DFT results

[PET-MAD-S 1.6 (machine-learned potential)] HfMo₂N₃ (#187), (0001) biaxial strain, ε = +1.2%: E(ε) − E(0) = 4.053 meV/atom, mean biaxial stress (tension positive) = 4.983 GPa
[PET-MAD-S 1.6 (machine-learned potential)] WSe3 (Pm-3m): V/N = 29.2 Å³ per atom
[r²SCAN] SrHg (#221): DOS near EF (about ±0.2 eV) = 0.622 states/eV per atom, mean Fermi velocity ⟨vF⟩ = 6.775 10⁵ m/s, arithmetic mean of the Voigt and Reuss shear moduli = 17.40 GPa, E_VRH = 44.24 GPa, elastic modulus C11 = 51.00 GPa, elastic modulus C12 = 22.90 GPa
[PBEsol] MgAlSe₂I (#10): ΔHf = -0.74 eV per atom
[PBE] Ti₂MnCo (#123): calculated VBM–CBM gap = 0.00 eV
[MACE-MPA-0 (machine-learned potential)] Sc2InGaS6 (R3): compression modulus = 80 GPa
[LDA] Bi₈Se₃S (#156): DOS near EF (about ±0.4 eV) = 0.459 states/eV per atom
[PBEsol] WCo₂ (#164): V/N = 12.4 Å³ per atom
[PBEsol] Ga7Te10 (R32), at 4 GPa: me* = 0.29 m_0
[LDA] HfO2 (Pca21) (remark: doubtful: it includes the strain energy of another functional's geometry): ΔHf = -3.87 eV per atom [lab value: HfO2 (monoclinic, P21/c): formation enthalpy = -3.9547 eV/atom (298 K)]
[HSE06@PBE] Mg₆S₄SeTe (#156): calculated smallest direct gap = 1.982 eV
[PBEsol] B2 NiAl (Pm-3m), at 2 GPa: a-axis lattice constant = 2.852 Å, crystallographic density Dx = 6.133 g/cm^3, mean NN distance = 2.470 Å, shortest Ni–X distance (X in the first shell) = 2.470 Å, longest Ni bond length in the first coordination shell = 2.470 Å, volumetric change = -1.119 % [lab value: NiAl (B2, Pm-3m) at ambient pressure: a = 2.881 Å; NiAl (Pm-3m) at ambient pressure: density = 5850 kg/m³, or 5.85 g/cm³]
[r²SCAN] Al₄Sb₃As (#215): directional harmonic mean hole mass ⟨1/mh*⟩⁻¹ = 0.206 m_0
[PW91] ScAgC₂ (#129): ΔHf = 0.13 eV per atom
[PBEsol] CoAgSi2 (Pmn21), at 3 GPa: V/N = 13.5 Å³ per atom
[PBEsol] Ti7NbN8 (C2/m): compression modulus = 304 GPa
[PBE0] BaHfGe₂O₇ (#74): calculated smallest direct gap = 4.657 eV
[PET-MAD-S 1.6 (machine-learned potential)] Pb2SSe (R-3m), +3% biaxial strain in the (0001) plane: E(ε) − E(0) = 10.19 meV/atom, mean biaxial stress (tension positive) = 1.932 GPa
[LDA+U] HfSi₂GeO₈ (#2): directional harmonic mean hole mass ⟨1/mh*⟩⁻¹ = 1.523 m_0
[GFN1-xTB (tight binding)] Ga₄N₃As (#25): V/N = 15.2 Å³ per atom
[PBEsol] Pd2CoNiSn2Si2 (Pm): V/N = 15.6 Å³ per atom
[PBE+D3] LiBi (#123), 4 GPa: mean Fermi velocity ⟨vF⟩ = 14.99 10⁵ m/s
[GFN1-xTB (tight binding)] SnSi5 (C2/m), +1.5% biaxial strain in the (100) plane: E(ε) − E(0) = 4.831 meV/atom, mean biaxial stress (tension positive) = 2.192 GPa
[PET-MAD-S 1.6 (machine-learned potential)] Hf₃W₃Zr₂C₄ (#156), (0001) biaxial strain, ε = +1.2%: V/N = 15.1 Å³ per atom